Simulation summary

Ge8Sn4SeSTe10 [No. 8] / MACE-MPA-0 (machine-learned potential) / ΘD (elastic) 159.5 K
GaSc2Al2N5 [C2/m] / PET-MAD-S 1.6+D3(BJ) (machine-learned potential) / ΘD (elastic) 919.0 K
L12 PtAu3 / MACE-MPA-0 (machine-learned potential) / ΘD (elastic) 169.5 K
Ba2H2Br3Cl [No. 6] / DFT-r2SCAN / ΘD (elastic) 161.8 K
CdSn3Te4 [No. 221] / DFT-r2SCAN / ΘD (elastic) 216.1 K
ordered In0.4Al0.6Sb [No. 44] / PET-MAD-S 1.6 (machine-learned potential) / ΘD (elastic) 234.3 K
NbCu2 [No. 191] / DFT-PBEsol / ΘD (elastic) 440.9 K
Y3PSb2 [Fmmm] / DFT-HSE06 / ΘD (elastic) 314.4 K
V4Cr3Ru [No. 47] / DFT-HSE06 / ΘD (elastic) 465.7 K
CsSnSb [No. 186] / DFT-PBEsol / ΘD (elastic) 152.9 K
Y2Cu3Ga2 [No. 12] / DFT-r2SCAN / ΘD (elastic) 318.5 K
NaNi2In2 [P-1] / DFT-HSE06 / ΘD (elastic) 217.6 K
CoIrCu4In6 [No. 12] / PET-OMat-S (machine-learned potential) / ΘD (elastic) 159.7 K
Nb2Sn [No. 139] / DFT-PBEsol / ΘD (elastic) 384.7 K
NiBiTe [No. 31] / DFT-PBEsol / ΘD (elastic) 228.1 K
PdNiSn [No. 11] / DFT-PBEsol / ΘD (elastic) 279.7 K
Ir5Cu2 [No. 71] / PET-OMAD-S (machine-learned potential) / ΘD (elastic) 382.4 K
Ta5Ru6Ni [No. 71] / DFT-PBEsol / ΘD (elastic) 320.1 K
Sr3CaAu2P2 [No. 8] / DFT-HSE06 / ΘD (elastic) 184.1 K
CsK2CdF5 [No. 71] / DFT-PBEsol / ΘD (elastic) 245.8 K
Sc3Au2Al3Zn [Cm] / MACE-MPA-0 (machine-learned potential) / ΘD (elastic) 338.9 K
Zr4Ta2Si5 [C2/m] / DFT-r2SCAN / ΘD (elastic) 333.6 K
Zr2Mo3Ge4 [No. 14] / DFT-PBEsol / ΘD (elastic) 416.0 K
VCu2 [No. 191] / DFT-PBEsol / ΘD (elastic) 478.6 K
PdPtSe4 [P21/c] / DFT-PBEsol / ΘD (elastic) 228.2 K
MnCoPtAl [F-43m] / DFT-PBEsol / ΘD (elastic) 396.5 K
ZnV2O6 [Amm2] / PBEsol+U / ΘD (elastic) 310.4 K
LiCuHPS4 [No. 1] / DFT-PBEsol / ΘD (elastic) 307.5 K
LaMoN2 [No. 123] / DFT-HSE06 / ΘD (elastic) 552.9 K
AgPtAu2Al4 [No. 4] / PET-OMat-S (machine-learned potential) / ΘD (elastic) 247.0 K
Rb2TiBrCl5 [No. 107] / DFT-HSE06 / ΘD (elastic) 150.8 K
Ti6CuAl2 [No. 189] / DFT-PBEsol / ΘD (elastic) 484.0 K